Computed values

regular C-C bond with added F near the interface of SiO2 on the polar faces of 4H-SiC (model 4), Si-face (0001) 4H-SiC under study at interface 1 with SiO2, defect depth 1.1 Å in the 4H-SiC by HISS (remark: one site in one model; shallow levels aren't counted; the passivant doesn't stay bonded at the defect; the defect moves or rebonds away from this site) → most stable defect charge state at the valence-band edge of 4H-SiC 1 e, stable charge state at the CBM of 4H-SiC -1 e